Simulation summary

According to PBE, a (001) slab of face-centered tetragonal In (6.9 Å film) has an E_vac − EF of 4.06 eV. Experiment gives In (tetragonal, I4/mmm) a work function of 4.12 eV. According to PET-MAD-S 1.6 (machine-learned potential), chalcopyrite CdSnP₂ has an atomic volume of 25.5 A^3/atom.